Calculated properties

tetragonal ordered NaPbCl1.5I1.5 [P-4m2], under an applied pressure of 2 GPa
functional: LDA
calculated direct gap E_g,dir: 1.706 eV

trigonal HfSSe [P3m1], strained +6.75% in shear between [1-100] and [0001]
functional: GW (G0W0 from PBE)
calculated direct gap E_g,dir: 2.230 eV

monoclinic Hf3Si3N8 [C2], under an applied pressure of 20 GPa
functional: HSE06@PBE
calculated direct gap E_g,dir: 2.907 eV

karrooite (Ti2MgO5) [Cmcm], +2% biaxial strain parallel to (100), zero out-of-plane strain
functional: GFN1-xTB (tight binding)
calculated direct gap E_g,dir: 1.840 eV
lab value: unstrained Ti2MgO5 (Cmcm): band gap 3.6 eV (298 K)

trigonal ordered Ga0.5Al0.5As0.5Sb0.5 [P3m1]
functional: LDA
calculated direct gap E_g,dir: 0.332 eV

orthorhombic VLiCs2S4 [Fddd], +1.2% [010] uniaxial strain
functional: GLLB-SC
calculated direct gap E_g,dir: 2.756 eV

orthorhombic ordered Sc0.75Ga0.25N [Pmmm]
functional: r2SCAN0
calculated direct gap E_g,dir: 2.584 eV

CsCl-type KI
functional: HSE06@PBE
calculated direct gap E_g,dir: 4.751 eV
lab value: KI (B1 (NaCl-type), Fm-3m): band gap 6.2 eV